First-principles data

HfTi3CN3 in Amm2 was studied in PBEsol, where its B0 equals 280 GPa.
Cr6ZrGe6 in P6/mmm was studied in PBEsol, where its B0 equals 194 GPa.
Within EAM (force field), Cu2Au3 in Fmmm is found to have a B0 of 136 GPa.
Within r²SCAN, NbRb2Cl4Br2 in I4/mmm is found to have a B0 of 15 GPa.
Within SevenNet-l3i5 (machine-learned potential), ordered Sr0.5Ca0.5Se0.5S1.5 in Aem2 is found to have a B0 of 44 GPa.
RhCo4 in I4/mmm was studied in PBEsol, where its B0 equals 239 GPa.
MnCrV3 in Cmcm was studied in PBEsol, where its B0 equals 240 GPa.
Within EAM (force field), Cu3Ag5 in R3m is found to have a B0 of 128 GPa.
Within PET-OMAD-S+D3(BJ) (machine-learned potential), ordered Rb0.5K0.5Cl in Fm-3m is found to have a B0 of 25 GPa. As measured, Rb0.5K0.5Cl (alloy, rock salt, Fm-3m) has a bulk modulus of 16.9 GPa (300 K, adiabatic, from single-crystal constants, resonance).
Within PBEsol, Pb5SnS3Se3 in P3m1 is found to have a B0 of 55 GPa.
ordered FrNa1.5Li0.5P in Pm was studied in PBEsol, where its B0 equals 17 GPa.
Within PBEsol, ordered Ta0.75Nb0.25NiSi in Pm is found to have a B0 of 234 GPa.